{"compound": "yttrium pyrogermanate", "space_group": "#2", "method": "r²SCAN + spin-orbit coupling", "magnitude of the valence-band spin splitting [meV]": 0.00, "valence-band spin-splitting constant [eV Å]": 0.00, "spin splitting of the conduction band [meV]": 0.00, "spin-splitting parameter α of the conduction band [eV Å]": 0.00}
{"compound": "Ag₆BrF₇", "space_group": "#146", "method": "r²SCAN + spin-orbit coupling", "magnitude of the valence-band spin splitting [meV]": 34, "spin splitting of the conduction band [meV]": 27}
{"compound": "PbTl₂GeCl₆", "space_group": "#12", "method": "r²SCAN + spin-orbit coupling", "magnitude of the valence-band spin splitting [meV]": 0.00, "valence-band spin-splitting constant [eV Å]": 0.00, "CB split-off energy [eV]": 1.02, "spin splitting of the conduction band [meV]": 0.00, "spin-splitting parameter α of the conduction band [eV Å]": 0.00}
{"compound": "InSbF4", "space_group": "P21/c", "method": "r²SCAN + spin-orbit coupling", "magnitude of the valence-band spin splitting [meV]": 0.00, "valence-band spin-splitting constant [eV Å]": 0.00, "spin splitting of the conduction band [meV]": 0.00, "spin-splitting parameter α of the conduction band [eV Å]": 0.00}
{"compound": "C11H18N2Sn", "space_group": "P-1", "method": "r²SCAN + spin-orbit coupling", "magnitude of the valence-band spin splitting [meV]": 0.00, "valence-band spin-splitting constant [eV Å]": 0.00, "spin splitting of the conduction band [meV]": 0.00, "spin-splitting parameter α of the conduction band [eV Å]": 0.00}
{"compound": "CuLi₃O₂F₂", "space_group": "#65", "method": "r²SCAN + spin-orbit coupling", "magnitude of the valence-band spin splitting [meV]": 0.00, "valence-band spin-splitting constant [eV Å]": 0.00, "spin splitting of the conduction band [meV]": 0.00, "spin-splitting parameter α of the conduction band [eV Å]": 0.00}
{"compound": "C₉H₅N", "space_group": "#2", "method": "r²SCAN + spin-orbit coupling", "magnitude of the valence-band spin splitting [meV]": 0.00, "valence-band spin-splitting constant [eV Å]": 0.00, "spin splitting of the conduction band [meV]": 0.00, "spin-splitting parameter α of the conduction band [eV Å]": 0.00}
{"compound": "Sn₂Ni₂NbSc", "space_group": "#160", "method": "r²SCAN + spin-orbit coupling", "magnitude of the valence-band spin splitting [meV]": 0.00, "spin splitting of the conduction band [meV]": 0.00, "spin-splitting parameter α of the conduction band [eV Å]": 0.14}
{"compound": "TaSrF₇", "space_group": "#11", "method": "r²SCAN + spin-orbit coupling", "magnitude of the valence-band spin splitting [meV]": 0.00, "valence-band spin-splitting constant [eV Å]": 0.00, "spin splitting of the conduction band [meV]": 0.00, "spin-splitting parameter α of the conduction band [eV Å]": 0.00}
{"compound": "Ga₂SeS₂", "space_group": "#44", "method": "r²SCAN + spin-orbit coupling", "magnitude of the valence-band spin splitting [meV]": 0.00, "spin splitting of the conduction band [meV]": 0.00, "spin-splitting parameter α of the conduction band [eV Å]": 0.17}
{"compound": "FrCuS", "space_group": "Cmcm", "method": "r²SCAN + spin-orbit coupling", "magnitude of the valence-band spin splitting [meV]": 0.00, "valence-band spin-splitting constant [eV Å]": 0.00, "spin splitting of the conduction band [meV]": 0.00, "spin-splitting parameter α of the conduction band [eV Å]": 0.00}
{"compound": "Ag₃ScP₂O₈", "space_group": "#12", "method": "r²SCAN + spin-orbit coupling", "magnitude of the valence-band spin splitting [meV]": 0.00, "valence-band spin-splitting constant [eV Å]": 0.00, "spin splitting of the conduction band [meV]": 0.00, "spin-splitting parameter α of the conduction band [eV Å]": 0.00}
{"compound": "Pt₄SrP₆", "space_group": "#15", "method": "r²SCAN + spin-orbit coupling", "magnitude of the valence-band spin splitting [meV]": 0.00, "valence-band spin-splitting constant [eV Å]": 0.00, "spin splitting of the conduction band [meV]": 0.00, "spin-splitting parameter α of the conduction band [eV Å]": 0.00}
{"compound": "Na₃Y₂B₃O₉", "space_group": "#38", "method": "r²SCAN + spin-orbit coupling", "magnitude of the valence-band spin splitting [meV]": 0.00, "spin splitting of the conduction band [meV]": 0.00}
{"compound": "AgAs₁₅", "space_group": "#2", "method": "r²SCAN + spin-orbit coupling", "magnitude of the valence-band spin splitting [meV]": 0.00, "valence-band spin-splitting constant [eV Å]": 0.00, "spin splitting of the conduction band [meV]": 0.00, "spin-splitting parameter α of the conduction band [eV Å]": 0.00}
{"compound": "ZnTiAs2O6", "space_group": "Pm", "method": "r²SCAN + spin-orbit coupling", "magnitude of the valence-band spin splitting [meV]": 0.00, "spin splitting of the conduction band [meV]": 23}
{"compound": "C4S3Cl4", "space_group": "P-1", "method": "r²SCAN + spin-orbit coupling", "magnitude of the valence-band spin splitting [meV]": 0.00, "valence-band spin-splitting constant [eV Å]": 0.00, "spin splitting of the conduction band [meV]": 0.00, "spin-splitting parameter α of the conduction band [eV Å]": 0.00}
{"compound": "CuRb₂Br₇", "space_group": "#139", "method": "r²SCAN + spin-orbit coupling", "magnitude of the valence-band spin splitting [meV]": 0.00, "valence-band spin-splitting constant [eV Å]": 0.00, "spin splitting of the conduction band [meV]": 0.00, "spin-splitting parameter α of the conduction band [eV Å]": 0.00}
{"compound": "KB3N2H12", "space_group": "Cmcm", "method": "r²SCAN + spin-orbit coupling", "magnitude of the valence-band spin splitting [meV]": 0.00, "valence-band spin-splitting constant [eV Å]": 0.00, "spin splitting of the conduction band [meV]": 0.00, "spin-splitting parameter α of the conduction band [eV Å]": 0.00}
{"compound": "W₂NaK₃O₈", "space_group": "#15", "method": "r²SCAN + spin-orbit coupling", "magnitude of the valence-band spin splitting [meV]": 0.00, "valence-band spin-splitting constant [eV Å]": 0.00, "spin splitting of the conduction band [meV]": 0.00, "spin-splitting parameter α of the conduction band [eV Å]": 0.00}
{"compound": "C₁₂H₂₄Br₂N₆S₃Zn", "space_group": "#146", "method": "r²SCAN + spin-orbit coupling", "magnitude of the valence-band spin splitting [meV]": 12, "valence-band spin-splitting constant [eV Å]": 0.08, "spin splitting of the conduction band [meV]": 0.00}
{"compound": "BiCaBaBr", "space_group": "#166", "method": "r²SCAN + spin-orbit coupling", "magnitude of the valence-band spin splitting [meV]": 0.00, "valence-band spin-splitting constant [eV Å]": 0.00, "spin splitting of the conduction band [meV]": 0.00, "spin-splitting parameter α of the conduction band [eV Å]": 0.00}
{"compound": "Rb2PbSeS", "space_group": "P21/m", "method": "r²SCAN + spin-orbit coupling", "magnitude of the valence-band spin splitting [meV]": 0.00, "valence-band spin-splitting constant [eV Å]": 0.00, "spin splitting of the conduction band [meV]": 0.00, "spin-splitting parameter α of the conduction band [eV Å]": 0.00}
{"compound": "RbSb₃Se₅", "space_group": "#62", "method": "r²SCAN + spin-orbit coupling", "magnitude of the valence-band spin splitting [meV]": 0.00, "valence-band spin-splitting constant [eV Å]": 0.00, "spin splitting of the conduction band [meV]": 0.00, "spin-splitting parameter α of the conduction band [eV Å]": 0.00}
{"compound": "C₁₆H₁₀BrNO₄", "space_group": "#2", "method": "r²SCAN + spin-orbit coupling", "magnitude of the valence-band spin splitting [meV]": 0.00, "valence-band spin-splitting constant [eV Å]": 0.00, "spin splitting of the conduction band [meV]": 0.00, "spin-splitting parameter α of the conduction band [eV Å]": 0.00}
{"compound": "C₁₄H₁₂BrNO₄", "space_group": "#5", "method": "r²SCAN + spin-orbit coupling", "magnitude of the valence-band spin splitting [meV]": 0.00, "spin splitting of the conduction band [meV]": 0.00}
{"compound": "lithium potassium sulfate", "space_group": "#33", "method": "r²SCAN + spin-orbit coupling", "magnitude of the valence-band spin splitting [meV]": 0.00, "spin splitting of the conduction band [meV]": 0.00}
{"compound": "C₁₀H₁₀Cl₂N₂", "space_group": "#2", "method": "r²SCAN + spin-orbit coupling", "magnitude of the valence-band spin splitting [meV]": 0.00, "valence-band spin-splitting constant [eV Å]": 0.00, "spin splitting of the conduction band [meV]": 0.00, "spin-splitting parameter α of the conduction band [eV Å]": 0.00}
{"compound": "TlICl", "space_group": "#139", "method": "r²SCAN + spin-orbit coupling", "magnitude of the valence-band spin splitting [meV]": 0.00, "valence-band spin-splitting constant [eV Å]": 0.00, "spin splitting of the conduction band [meV]": 0.00, "spin-splitting parameter α of the conduction band [eV Å]": 0.00}
{"compound": "K2SbF5", "space_group": "P21/c", "method": "r²SCAN + spin-orbit coupling", "magnitude of the valence-band spin splitting [meV]": 0.00, "valence-band spin-splitting constant [eV Å]": 0.00, "spin splitting of the conduction band [meV]": 0.00, "spin-splitting parameter α of the conduction band [eV Å]": 0.00}
{"compound": "Pb4CdF10", "space_group": "R-3m", "method": "r²SCAN + spin-orbit coupling", "magnitude of the valence-band spin splitting [meV]": 0.00, "valence-band spin-splitting constant [eV Å]": 0.00, "spin splitting of the conduction band [meV]": 0.00, "spin-splitting parameter α of the conduction band [eV Å]": 0.00}
{"compound": "Bi₂LuNaCs₂", "space_group": "#72", "method": "r²SCAN + spin-orbit coupling", "magnitude of the valence-band spin splitting [meV]": 0.00, "valence-band spin-splitting constant [eV Å]": 0.00, "spin splitting of the conduction band [meV]": 0.00, "spin-splitting parameter α of the conduction band [eV Å]": 0.00}